Computed values

Task: estimate the HISS result for a neutral Co vacancy in Rh7Co [Fm-3m] (32-atom cell) (remark: not the ground state; doubtful).
Answer: net spin moment of the cell 23.94 μB

Task: estimate the r2SCAN+D3(BJ)-ATM result for a neutral Cu interstitial defect (Cu(i)) in Bi3SbS3Te3 [Cm] (simulation box of 30 atoms) (remark: doubtful).
Answer: net spin moment of the cell 0.333 μB and largest spin moment on one atom 0.050 μB

Task: estimate the mTASK result for Ba substituting for Ta in ferroelectric LiTaO3 [R3c] (1 in 8).
Answer: net spin moment of the cell 3 μB and largest spin moment on one atom 0.637 μB

Q: What does HISS give for a neutral Cu vacancy (VCu) in CaCuF6 [R-3] (simulation box of 32 atoms)?
A: The net spin moment of the cell is 1 μB and the largest spin moment on one atom is 0.661 μB.